Mg$_2$Pd$_8$Si in Immm
functional: r²SCAN
free-carrier plasma frequency: 4.41 eV
root-mean-square Fermi velocity: 6.44 ×10⁵ m/s
ρλ: 17.0 ×10⁻¹⁶ Ω m²
smallest principal plasma frequency: 4.06 eV
maximum Drude plasma frequency: 4.76 eV
ρλ product along the best axis: 14.9 ×10⁻¹⁶ Ω m²

BaNiGe$_3$ in Cmcm
functional: r²SCAN
free-carrier plasma frequency: 4.20 eV
root-mean-square Fermi velocity: 5.56 ×10⁵ m/s
ρλ: 17.8 ×10⁻¹⁶ Ω m²
smallest principal plasma frequency: 3.25 eV
maximum Drude plasma frequency: 4.70 eV
ρλ product along the best axis: 15.0 ×10⁻¹⁶ Ω m²